Simulation summary

At the G0W0 with spin-orbit coupling level, calcium tellurite (Pnma) shows a calculated electronic band gap of 5.57 eV.
At the GW (G0W0 from r²SCAN) level, cesium magnesium iodide (P6<sub>3</sub>/mmc) shows a calculated electronic band gap of 5.40 eV. As measured, it has a band gap of 4.8 eV (CsNiCl3 type, approximate value).
According to DFT (r2SCAN), NaMgAlAs2 (P2/m) has a calculated electronic band gap of 1.56 eV.
At the hybrid DFT (HSE06) level, ZrPtCd<sub>2</sub> (F-43m) shows a calculated electronic band gap of 0.00 eV.
At the hybrid DFT (HSE06) level, NiNbSrLi2Na3As4 (Pm, #6) shows a calculated electronic band gap of 0.54 eV.
At the hybrid DFT (HSE06) level, La<sub>2</sub>Bi<sub>12</sub>O<sub>14</sub>(TeO<sub>3</sub>)<sub>4</sub>TeSe<sub>2</sub> (Fmm2) shows a calculated electronic band gap of 1.20 eV.
According to hybrid DFT (HSE06), cubic K<sub>2</sub>Sn<sub>2</sub>O<sub>3</sub> has a calculated electronic band gap of 1.75 eV.
According to DFT (r2SCAN), K<sub>4</sub>PdAu<sub>5</sub> (C2/m) has a calculated electronic band gap of 0.00 eV.